## rhombohedral LaAlO3, Vac_Al-Vac_O pair, charge -1, atom: Al with 5 O at 1.77 to 1.87 Å, 2.1 Å from the defect
PBEsol ΔSCF on r2SCAN geometries results
remark: such values missed their lab check, which had only other elements
core-level Al 2p binding-energy shift (relative to the perfect crystal): 0.12 eV

## α-Al2O3 (R-3c), C on Al's site next to a vacancy of O, charge +1, atom: Al with 5 O at 1.81 to 1.94 Å, 2.0 Å from the defect
PBEsol ΔSCF on r2SCAN geometries results
remark: such values missed their lab check, which had only other elements
core-level Al 2p binding-energy shift (relative to the perfect crystal): 0.71 eV